Simulation summary

3C-SiC(001) 2×1 covered by H, neutral B atom on C's site, 1.52 nm² surface cell by HSE06-D3(BJ)//r²SCAN+rVV10 (remark: r2SCAN+rVV10 missed its lab check; a carrier lies partly on the slab's underside; its electronic state is in doubt) -> segregation energy from the eighth atomic layer to the second atomic layer (negative if favourable) -0.64 eV, segregation energy from the eighth atomic layer to the fourth atomic layer (between the dimer rows) (negative if favourable) -0.12 eV, segregation energy from the eighth atomic layer to the fourth atomic layer (under a dimer row) (negative if favourable) 0.02 eV, segregation energy from the eighth atomic layer to the sixth atomic layer (negative if favourable) -0.03 eV